Calculated properties

formula & space group & method & result \\
\hline
C$_{2}$SSc$_{4}$Te & P$\bar{6}$m2 & DFT (r2SCAN) & perceptual lightness L* 68; CIE a* -7; b* 4; C* value in CIELAB color space 8 \\
Ba2Ga3Bi2 & C2/m & r2SCAN+rVV10 & real permittivity ε′ at 633 nm 5.5; imaginary part of the dielectric function at 633 nm 17 \\
Br$_{2}$V & R$\bar{3}$m & r2SCAN+U+rVV10 & hole effective mass in the ab plane 4.6 m_0; hole effective mass along c 6.1 m_0 \\
PtS$_{8}$Sn$_{3}$ & R$\bar{3}$m & r2SCAN+rVV10 shifted to the HSE06 gap & computed onset–gap separation (E$_{onset}$ − E$_{gap}$) 0.52 eV; energy at which direct absorption first reaches 10 per micrometre 3.04 eV; coefficient of direct absorption for 589 nm light 0.016 per μm; ideal solar cell efficiency for a 0.5 μm thick absorber with direct absorption only 12.4 % \\
CaP$_{2}$Sn$_{2}$Sr & P4mm & r2SCAN+rVV10 & number of electrons in occupied 5s states per Sn atom 1.5; mean energy of the filled tin 5s states measured from the Fermi level -7.39 eV; number of electrons in occupied 5p states per Sn atom 2.5; number of electrons in occupied 3p states per P atom 4.5; mean energy of the filled phosphorus 3p states measured from the Fermi level -2.13 eV \\
LiNpO$_{8}$Sb$_{2}$ & Cmmm & DFT (r2SCAN) & effective mass of electrons 1.30 m_0 \\
In$_{2}$NNi$_{6}$ & P4/mmm & DFT (r2SCAN) & product of resistivity and electron mean free path along the least favourable axis 26.6 ×10⁻¹⁶ Ω m² \\
Fr$_{4}$Se$_{4}$Ti & I$\bar{4}$2m & r2SCAN+rVV10 & d$_{NN}$(Ti–Se) 2.40 Å; d$_{NN}$(Fr–Se) 3.70 Å \\